Computed values

HfTa5C6 [C2/m], dilute Sc solute | r2SCAN | enthalpy of dissolution per Sc atom: -2.53 eV | enthalpy of dissolution per Sc atom at saturation: -0.01 eV | misfit volume of Sc: -0.8 Å³